Simulation summary

LDA predicts that Ca2La4Co3Ni (Cm) has a DOS within ~0.4 eV of E$_F$ of 1.218 states/eV per atom.
r2SCAN+SOC gives LuRu2GeSi (Fmm2) a DOS within ~0.4 eV of E$_F$ of 0.450 states/eV per atom.
BEEF-vdW gives La3GeSeS (C2) a DOS within ~0.4 eV of E$_F$ of 0.443 states/eV per atom and an energy relative to the composition-weighted average of La$_3$GeSe$_2$ and La$_3$GeS$_2$ in their Immm forms of 4.474 meV atom⁻¹.
BEEF-vdW predicts that Sr$_2$Au$_2$Sn intermetallic (#12) has a DOS within ~0.4 eV of E$_F$ of 0.354 states/eV per atom.